Simulation summary

compound  space group  case  method  remark  result
β-Si₃N₄(0001) surface terminated with 6.0 NH₂ and 6.0 NH per nm²  -  band of the umbrella of CH3 bonded to C (2 modes per cell) at the reacting site after the step N-H* + Hf(MeCp)2Me(OMe) → N-Hf(MeCp)2(OMe)* + CH4, 1.5 nm² cell  rev-vdW-DF2  such values missed their lab check in r2SCAN+rVV10; the product may have lower forms  harmonic wavenumber (intensity-weighted mean) 1361 cm-1
α-cristobalite SiO₂(101) with 4.9 × 10¹⁴ F atoms per cm²  -  etch step (*O)SiF3 + F2(g) → *OF + SiF4(g) (F2 breaking the last Si-O back bond; once the site has reacted with 2 HF), 1.63 nm² cell  HSE06-D3(BJ)//r2SCAN+rVV10  not checked against measurements  adsorption energy before reaction (negative if bound) -0.05 eV; reaction energy (from the separated reactants to the separated products) -0.93 eV
diamond cubic Si  Fd-3m  interstitial vanadium, in its lowest form at each charge  r²SCAN  -  relaxation volume (charge +2, Fermi level at the valence band top) 7.7 Å³; relaxation volume (charge +2, Fermi level at the conduction band bottom) 2.0 Å³; slope of the formation energy with tensile biaxial strain in the (001) plane (charge +2, Fermi level at the valence band top) -59 meV/%; slope of the formation energy with tensile strain under uniaxial stress along [110] (charge +2, Fermi level at the valence band top) -28 meV/%
gas-phase dissociation AlEt3 → AlEt2 + C2H5  -  -  CCSD(T)//ωB97X-D3(BJ)  not checked against measurements  bond dissociation energy at 0 K 3.29 eV